DFT results

| Crystal | Case | Theory | Remark | Shortest Ag–Ag bond [Å] | Longest Ag–Ag bond [Å] | Bond length between surface Ag and adsorbate C [Å] |
|---|---|---|---|---|---|---|
| clean (111) surface of silver | surface Ag atom (bonded to 9 Ag, and to C of the adsorbate; 0.2 Å above the adsorbate-free surface's top heavy atom) beside the adsorbed product of the step AlMe3 → AlMe2* + Me*, at a coverage of 0.87/nm² | r²SCAN+rVV10 | the product may have lower forms | 2.89 | 2.98 | 2.18 |